Mo(110) with adsorbed CH2C(O)CHCCH by rev-vdW-DF2 => smallest bond length between C of the adsorbate and Mo of the surface 2.14 angstrom, smallest bond length between O of the adsorbate and Mo of the surface 2.10 angstrom, d_max(C-C) within the adsorbate 1.45 angstrom, intra-adsorbate C–O bond length 1.38 angstrom